Ti2NbN3 (space group I4/mmm), (001) surface, 12.8 Å film
functional: rVV10
work function: 3.47 eV

Li4NF (space group I4_1/a, tetragonal), neutral interstitial F (F_i), periodic cell with 24 atoms
functional: PBE+D3(BJ)
calculated widest gap near the Fermi level: 2.261 eV
calculated gap between filled and empty levels: 0.000 eV

Co4NiSi10 (space group C2/m)
functional: LDA
density of states within about 0.4 eV of the Fermi level: 0.296 states/eV per atom

SrCa3Mg8 (space group P3m1)
functional: r2SCAN
remark: doubtful
density of states within about 0.4 eV of the Fermi level: 0.672 states/eV per atom

Mg2GeSiN4 (space group P21)
functional: LDA
hole mass (harmonic mean over directions): 1.545 m_e

Sb2STe2 (space group R3m, rhombohedral)
functional: PET-OMAD-S+D3(BJ) (machine-learned potential)
energy of formation: -0.17 eV/atom

WTaN2 (space group P3m1, trigonal), (11-20) facet, film 9.1 angstroms in thickness
functional: PBEsol
mean distance to the nearest neighbour: 1.995 Å
distance between the film's outermost nuclei: 8.046 Å
shortest distance between two atoms: 1.892 Å

rock-salt HfN (space group Fm-3m), (001) surface, 4.5 Å film
functional: r2SCAN
work function: 2.66 eV
lab value: HfN (Fm-3m): work function 3.7 eV

NbC (niobium monocarbide) (space group F-43m, cubic)
functional: PW91
density of states within about 0.2 eV of the Fermi level: 0.505 states/eV per atom
mean Fermi velocity: 5.266 10⁵ m/s

ZnCdSb3I (space group Cc, monoclinic)
functional: PET-MAD-S 1.6+D3(BJ) (machine-learned potential)
shear modulus (Hill average): 17.20 GPa
Young's modulus (Hill average): 43.43 GPa
Poisson's ratio (Hill average): 0.263
longitudinal speed of sound in a polycrystal: 2.975 km/s
transverse speed of sound in a polycrystal: 1.688 km/s
elastic Debye temperature: 178.4 K

Zr2Ti2VN5 (space group Imm2)
functional: vdW-DF-cx
net moment: 0.04 μB/atom

NbTa5N6 (space group Pm, monoclinic)
functional: rev-vdW-DF2
density of states within about 0.4 eV of the Fermi level: 0.113 states/eV per atom

Hf2CO (space group R-3m, rhombohedral), neutral O monovacancy (V_O), periodic cell with 28 atoms
functional: PBE
density of states within about 0.4 eV of the Fermi level: 0.287 states/eV per atom

moncheite (platinum ditelluride), substitutional As impurity at the Te site (As_Te), site fraction 1/18
functional: optB88-vdW
remark: doubtful: it includes the strain energy of another functional's geometry
substitution energy: 0.27 eV

CsPbCl3 (cesium lead trichloride) (space group Pnma, orthorhombic)
functional: MS2
remark: doubtful: it includes the strain energy of another functional's geometry
energy of formation: -1.57 eV/atom

NiIrPd2Si8 (space group P2/m, monoclinic)
functional: PBEsol
energy of formation: -0.41 eV/atom

RuCo3Si8 (space group Pm-3m, cubic)
functional: PBE
density of states within about 0.4 eV of the Fermi level: 0.420 states/eV per atom

orthorhombic iron ditelluride, (001) facet, film 3.9 angstroms in thickness
functional: vdW-DF-cx
remark: doubtful
work function: 4.60 eV

BiZnK (space group P4/nmm, tetragonal), neutral Zn-on-Bi antisite defect (Zn_Bi), periodic cell with 24 atoms
functional: r2SCAN
mean outward shift of the defect site's first shell of neighbours: -0.072 Å
largest shift of a host atom: 0.096 Å

PdAg2ZnAl4 (space group Amm2), (010) surface, 4.5 Å film
functional: PBE
remark: doubtful: it includes the strain energy of another functional's geometry
surface energy: 1.02 J/m2

GaAlN2 (space group P4/mmm), (110) surface, 10.3 Å film
functional: PBE0@PBE
electron affinity: 2.89 eV

Ga3InSe3S (space group P3m1, trigonal)
functional: PBE+D3(BJ)
lattice constant a: 3.790 Å
lattice constant c: 16.05 Å

ordered Sc0.5In0.5N (space group C2/m, monoclinic), (100) facet, film 13.6 angstroms in thickness
functional: PBE
calculated smallest direct gap: 2.118 eV

Al6PSb4As (space group Pm, monoclinic)
functional: PBEsol
hole mass (harmonic mean over directions): 0.201 m_e
energy of mixing from Al6PAs5 and Al6PSb5 in the Pm structure: 15.33 meV/atom

Ge (germanium), substitutional P atom (P_Ge), site fraction 1/32
functional: r2SCAN
lattice constant a: 5.677 Å
mean distance from the doped site to its 4 nearest neighbours: 2.427 Å
change in volume per atom: 0.194 %

ordered Hf0.5Zr0.5N (space group P4/mmm, tetragonal)
functional: PET-OMat-S (machine-learned potential)
elastic Debye temperature: 516.8 K

TiSnPb2O6 (space group P4mm, tetragonal), substitutional In impurity at the Sn site (In_Sn), site fraction 1/4
functional: PBEsol
lattice constant a: 5.569 Å
lattice constant c: 4.340 Å
mean distance from the doped site to its 6 nearest neighbours: 2.171 Å
change in volume per atom: 2.255 %

Ga2In2SSe3 (space group P3m1, trigonal), biaxially strained by +1% in the ordered crystal's own (0001) plane
functional: PBE+D3(BJ)
lattice constant a: 3.889 Å
lattice constant c: 16.07 Å

Ta3N5 (tantalum(V) nitride), slab cut parallel to the (001) plane, ≈10-Å-thick layer
functional: HSE06@PBE
calculated band gap: 2.38 eV

AgAl3 (space group C2/m), (001) surface, 4.8 Å film
functional: PBEsol
density of states within about 0.2 eV of the Fermi level: 0.366 states/eV per atom

NbFeSe4 (space group Cm, monoclinic)
functional: PBE+D3(BJ)
density of states within about 0.2 eV of the Fermi level: 0.311 states/eV per atom

BiBaLi (space group P-62m, hexagonal), (10-10) facet, film 14.5 angstroms in thickness
functional: revTPSS
remark: doubtful: it includes the strain energy of another functional's geometry
surface energy: 0.58 J/m2